{"formula": "MgCu2", "sg": "Fd-3m", "case": "neutral Cu vacancy, Cu-rich", "xc": "r2SCAN meta-GGA", "unrelaxed defect formation energy [eV]": 1.24, "total moment difference (final − initial) [μ_B]": 0.0}